compound, system, functional, remark, energy change on moving the solute from an interstitial site in bulk Ru to the segregation site [eV]
O-doped Σ7 (21-30)[0001] symmetric tilt grain boundary of hcp Ru, "Ru-site substitution in the boundary plane, coverage one solute per 0.61 nm²", r2SCAN meta-GGA, this method missed its lab check; the solute relaxes over 1 Å off that site, -1.64